wurtzite GaN (space group P63mc), Mg on Ga's site next to Mn on Ga's site, charge +1, spin 1, about Cs symmetry, nucleus: Ga with 4 N at 1.89 to 2.06 Å, 3.24 Å from the atom with the most spin, mean of 2 alike; DFT-HSE06; nuclear quadrupole coupling constant (NQCC) of gallium-69: 31.3 MHz; nuclear quadrupole coupling asymmetry η: 0.45; N↑ − N↓ in the atom's Voronoi cell: 0.007 electrons; s contribution to the site's PAW-sphere spin magnetisation: 0.003 electrons; net p-electron spin within the atom's projector augmented-wave sphere: 0.006 electrons; d contribution to the site's PAW-sphere spin magnetisation: -0.001 electrons
beta-Ga2O3, complex of a Li-for-Ga substitution and an Al-for-Ga substitution (Li_Ga–Al_Ga), charge -1, spin 1/2, on the Ga site with 4 O at a mean 1.84 Å and the Ga site with 6 O at a mean 2.00 Å, about C1 symmetry, nucleus: Ga with 6 O at 1.93 to 2.09 Å, 2.01 Å from the atom with the most spin; r2SCAN on HSE06 geometries; nuclear quadrupole coupling constant (NQCC) of gallium-69: 11.9 MHz; N↑ − N↓ in the atom's Voronoi cell: -0.007 electrons